First-principles data

rev-vdW-DF2 predicts that AlCl(ads) on IrAl(110), mixed Al–Ir termination (simulation cell of 1.02 nm² in the surface plane) (remark: not checked against measurements) has an average adsorption energy per adsorbate at a coverage of 1.0 nm⁻² (negative if bound) of -3.32 eV, an average adsorption energy per adsorbate at a coverage of 2.9 nm⁻² (negative if bound) of -3.30 eV, an average adsorption energy per adsorbate at a coverage of 3.9 nm⁻² (negative if bound) of -3.31 eV, an average adsorption energy per adsorbate at a coverage of 4.9 nm⁻² (negative if bound) of -3.26 eV, an average adsorption energy per adsorbate at a coverage of 5.9 nm⁻² (negative if bound) of -3.21 eV and an average adsorption energy per adsorbate at a coverage of 6.8 nm⁻² (negative if bound) of -3.13 eV.

r2SCAN+rVV10//rev-vdW-DF2 gives C6H6-covered Mo(321) (simulation cell of 1.11 nm² in the surface plane) (remark: not checked against measurements) an average adsorption energy per adsorbate at a coverage of 0.9 nm⁻² (negative if bound) of -2.82 eV, an average adsorption energy per adsorbate at a coverage of 1.8 nm⁻² (negative if bound) of -2.77 eV, an average adsorption energy per adsorbate at a coverage of 2.7 nm⁻² (negative if bound) of -2.31 eV and an average adsorption energy per adsorbate at a coverage of 3.6 nm⁻² (negative if bound) of -1.72 eV.

rev-vdW-DF2 gives NH3-covered Pt(111) (simulation cell of 1.29 nm² in the surface plane) (remark: at best metastable in rev-vdW-DF2) an average adsorption energy per adsorbate at a coverage of 6.2 nm⁻² (negative if bound) of -0.56 eV.

rev-vdW-DF2 predicts that an adlayer of iPr-dad on Al/Ni-terminated NiAl(110) (1.64 nm² cell, iPr-dad: 1,4-diisopropyl-1,4-diazabutadiene) (remark: not checked against measurements; at best metastable in rev-vdW-DF2; a forced packing, past saturation) has an average adsorption energy per adsorbate at a coverage of 3.0 nm⁻² (negative if bound) of -0.25 eV.

r2SCAN+rVV10//rev-vdW-DF2 predicts that CO-covered Ru(0001) (simulation cell of 1.02 nm² in the surface plane) has an average adsorption energy per adsorbate at a coverage of 1.0 nm⁻² (negative if bound) of -2.22 eV, an average adsorption energy per adsorbate at a coverage of 3.9 nm⁻² (negative if bound) of -2.20 eV, an average adsorption energy per adsorbate at a coverage of 5.9 nm⁻² (negative if bound) of -2.16 eV, an average adsorption energy per adsorbate at a coverage of 7.9 nm⁻² (negative if bound) of -2.12 eV, an average adsorption energy per adsorbate at a coverage of 9.8 nm⁻² (negative if bound) of -2.07 eV and an average adsorption energy per adsorbate at a coverage of 11.8 nm⁻² (negative if bound) of -2.03 eV.

r2SCAN+rVV10//rev-vdW-DF2 predicts that an adlayer of PF3 on Ni/Si-terminated NiSi(111) (1.16 nm² cell) (remark: not checked against measurements; the surface itself rearranges; at best metastable in rev-vdW-DF2; a forced packing, past saturation) has an average adsorption energy per adsorbate at a coverage of 6.0 nm⁻² (negative if bound) of -0.57 eV.

RPBE//rev-vdW-DF2 predicts that an adlayer of CO on Al/Co-terminated CoAl(110) (0.91 nm² cell) (remark: not checked against measurements; at best metastable in rev-vdW-DF2; a forced packing, past saturation; lies above a mixture of thinner and denser layers in rev-vdW-DF2) has an average adsorption energy per adsorbate at a coverage of 14.3 nm⁻² (negative if bound) of -0.52 eV.

r2SCAN+rVV10//rev-vdW-DF2 predicts that a cycloocta-1,5-diene adlayer on Ir(211) (1.09 nm² cell, cod: 1,5-cyclooctadiene) (remark: not checked against measurements; a forced packing, past saturation) has an average adsorption energy per adsorbate at a coverage of 3.7 nm⁻² (negative if bound) of -1.88 eV.

rev-vdW-DF2 predicts that an adlayer of NH3 on Ni-terminated δ-Ni2Si(100) (axes b < a < c) (1.05 nm² cell) (remark: not checked against measurements) has an average adsorption energy per adsorbate at a coverage of 1.0 nm⁻² (negative if bound) of -1.23 eV, an average adsorption energy per adsorbate at a coverage of 1.9 nm⁻² (negative if bound) of -1.15 eV, an average adsorption energy per adsorbate at a coverage of 2.9 nm⁻² (negative if bound) of -1.04 eV, an average adsorption energy per adsorbate at a coverage of 3.8 nm⁻² (negative if bound) of -0.94 eV, an average adsorption energy per adsorbate at a coverage of 4.8 nm⁻² (negative if bound) of -0.82 eV and an average adsorption energy per adsorbate at a coverage of 5.7 nm⁻² (negative if bound) of -0.73 eV.

rev-vdW-DF2 predicts that an adlayer of NO on Al-terminated Al3Ta(110) (1.4 nm² cell) (remark: not checked against measurements; at best metastable in rev-vdW-DF2) has an average adsorption energy per adsorbate at a coverage of 2.9 nm⁻² (negative if bound) of -2.61 eV.

rev-vdW-DF2 gives an adlayer of chd on Ru/Si-terminated CsCl-type RuSi(110) (1.7 nm² cell, chd: 1,3-cyclohexadiene) (remark: not checked against measurements; at best metastable in rev-vdW-DF2; a forced packing, past saturation) an average adsorption energy per adsorbate at a coverage of 4.1 nm⁻² (negative if bound) of -0.27 eV.

optB88-vdW//rev-vdW-DF2 predicts that a cycloocta-1,5-diene adlayer on Rh(111) (1.01 nm² cell, cod: 1,5-cyclooctadiene) (remark: not checked against measurements; a forced packing, past saturation) has an average adsorption energy per adsorbate at a coverage of 4.0 nm⁻² (negative if bound) of -1.17 eV.

r2SCAN+rVV10//rev-vdW-DF2 predicts that an adlayer of cod on Al-terminated θ-CuAl2(001) (1.46 nm² cell, cod: 1,5-cyclooctadiene) (remark: not checked against measurements; lies above a mixture of thinner and denser layers in rev-vdW-DF2) has an average adsorption energy per adsorbate at a coverage of 1.4 nm⁻² (negative if bound) of -1.56 eV and an average adsorption energy per adsorbate at a coverage of 2.1 nm⁻² (negative if bound) of -1.57 eV.

optB88-vdW//rev-vdW-DF2 predicts that the C6H6 adlayer on the Mo/N-terminated β-Mo2N(001) surface (simulation cell of 1.08 nm² in the surface plane) (remark: not checked against measurements) has an average adsorption energy per adsorbate at a coverage of 0.9 nm⁻² (negative if bound) of -2.49 eV and an average adsorption energy per adsorbate at a coverage of 1.9 nm⁻² (negative if bound) of -2.51 eV.

rev-vdW-DF2 gives an adsorbed NO layer on Si-terminated h-MoSi2(10-11) (simulation cell of 1.07 nm² in the surface plane) (remark: not checked against measurements; at best metastable in rev-vdW-DF2) an average adsorption energy per adsorbate at a coverage of 0.9 nm⁻² (negative if bound) of -2.49 eV.

r2SCAN+rVV10//rev-vdW-DF2 predicts that an adsorbed layer of C6H6 on Al-terminated Al3Ti(110) (simulation cell of 1.4 nm² in the surface plane) (remark: not checked against measurements; the surface itself rearranges; at best metastable in rev-vdW-DF2; a forced packing, past saturation) has an average adsorption energy per adsorbate at a coverage of 4.3 nm⁻² (negative if bound) of 1.28 eV.

r2SCAN+rVV10//rev-vdW-DF2 gives the CH3 adsorbate layer on the Si termination of ZrSi2(021) (axis convention c < a < b) (simulation cell of 0.92 nm² in the surface plane) (remark: not checked against measurements; the surface itself rearranges) an average adsorption energy per adsorbate at a coverage of 8.7 nm⁻² (negative if bound) of -2.09 eV.

rev-vdW-DF2 predicts that an adsorbed layer of CH3 on Al-terminated RuAl(100) (simulation cell of 1.07 nm² in the surface plane) (remark: not checked against measurements; at best metastable in rev-vdW-DF2; a forced packing, past saturation) has an average adsorption energy per adsorbate at a coverage of 13.0 nm⁻² (negative if bound) of -1.10 eV.

optB88-vdW//rev-vdW-DF2 predicts that an adlayer of atomic Zn on Ni(111) (0.85 nm² cell) (remark: not checked against measurements) has an average adsorption energy per adsorbate at a coverage of 1.2 nm⁻² (negative if bound) of -1.49 eV, an average adsorption energy per adsorbate at a coverage of 11.8 nm⁻² (negative if bound) of -1.60 eV, an average adsorption energy per adsorbate at a coverage of 14.2 nm⁻² (negative if bound) of -1.61 eV, an average adsorption energy per adsorbate at a coverage of 16.5 nm⁻² (negative if bound) of -1.56 eV and an average adsorption energy per adsorbate at a coverage of 18.9 nm⁻² (negative if bound) of -1.53 eV.

RPBE//rev-vdW-DF2 gives an overlayer of CO on Si-terminated MnP-type RhSi(011) (axes b < a < c) (simulation cell of 1.58 nm² in the surface plane) (remark: not checked against measurements; lies above a mixture of thinner and denser layers in rev-vdW-DF2) an average adsorption energy per adsorbate at a coverage of 7.6 nm⁻² (negative if bound) of -0.61 eV.

optB88-vdW//rev-vdW-DF2 predicts that an adlayer of NO on Si-terminated HfSi(210) (axes b < c < a) (1.07 nm² cell) (remark: not checked against measurements) has an average adsorption energy per adsorbate at a coverage of 0.9 nm⁻² (negative if bound) of -3.39 eV, an average adsorption energy per adsorbate at a coverage of 3.7 nm⁻² (negative if bound) of -3.29 eV and an average adsorption energy per adsorbate at a coverage of 5.6 nm⁻² (negative if bound) of -3.00 eV.

r2SCAN+rVV10//rev-vdW-DF2 gives an adlayer of C6H6 on Si-terminated tetragonal WSi2(112) (1.66 nm² cell) (remark: not checked against measurements) an average adsorption energy per adsorbate at a coverage of 0.6 nm⁻² (negative if bound) of -1.14 eV, an average adsorption energy per adsorbate at a coverage of 1.2 nm⁻² (negative if bound) of -1.08 eV, an average adsorption energy per adsorbate at a coverage of 1.8 nm⁻² (negative if bound) of -0.97 eV and an average adsorption energy per adsorbate at a coverage of 2.4 nm⁻² (negative if bound) of -0.88 eV.

r2SCAN+rVV10//rev-vdW-DF2 predicts that an adsorbed layer of CO on Si-terminated Mo5Si3(110) (simulation cell of 1.01 nm² in the surface plane) (remark: not checked against measurements) has an average adsorption energy per adsorbate at a coverage of 1.0 nm⁻² (negative if bound) of -1.72 eV, an average adsorption energy per adsorbate at a coverage of 4.0 nm⁻² (negative if bound) of -1.55 eV, an average adsorption energy per adsorbate at a coverage of 5.0 nm⁻² (negative if bound) of -1.43 eV, an average adsorption energy per adsorbate at a coverage of 6.0 nm⁻² (negative if bound) of -1.34 eV, an average adsorption energy per adsorbate at a coverage of 8.0 nm⁻² (negative if bound) of -1.22 eV and an average adsorption energy per adsorbate at a coverage of 9.9 nm⁻² (negative if bound) of -1.08 eV.

r2SCAN+rVV10//rev-vdW-DF2 gives an adlayer of N(CH3)3 on Al-terminated γ-TiAl(110) (simulation cell of 1.37 nm² in the surface plane) (remark: not checked against measurements; the slab's lower magnetic state isn't used) an average adsorption energy per adsorbate at a coverage of 0.7 nm⁻² (negative if bound) of -1.15 eV, an average adsorption energy per adsorbate at a coverage of 1.5 nm⁻² (negative if bound) of -1.10 eV, an average adsorption energy per adsorbate at a coverage of 2.2 nm⁻² (negative if bound) of -0.98 eV and an average adsorption energy per adsorbate at a coverage of 2.9 nm⁻² (negative if bound) of -0.85 eV.